MgV4O8 (space group Pm) was studied in r2SCAN+U shifted to the HSE06 gap, where its RI at 589 nm (along b) equals 3.19, its refractive index n at 38° from [100] (λ = 589 nm) equals 3.33 and its refractive index at 589 nm at 39° to the c axis equals 3.93.

VPO4·2H2O (space group P2_1/c) was studied in r2SCAN+U shifted to the HSE06 gap, where its refractive index at 589 nm at 48° to the c axis equals 1.66, its refractive index n at 19° from [100] (λ = 589 nm) equals 1.68 and its RI at 589 nm (along b) equals 1.68.